Computed values

formula, space group, case, method, remark, result
Ta₅W₂CN₆, No. 156, -, LDA, doubtful: it includes the strain energy of another functional's geometry, ΔHf -1.3 eV atom⁻¹
KAu₂PSe₄, No. 23, -, r²SCAN, -, unit-cell edge length a 6.449 angstrom; cell length b 8.282 angstrom; unit cell dimension c 8.544 angstrom
Na₂YInI₆, No. 146, "neutral Na-site vacancy (V_Na) (site 2 of 2), 30-atom host supercell", r²SCAN, -, total magnetization of the cell 1 μ_B; maximum local spin moment 0.335 μ_B
Ca₃Ag₃As₂Sb(101̄0) slab, No. 189, slab thickness = 12.5 Å, r²SCAN+rVV10, -, surface energy 1.1 J/m2